HSE06 gives yttrium scandium gallium nitride (YSc3GaN5) (space group R3m) a theoretical band gap of 1.3 eV.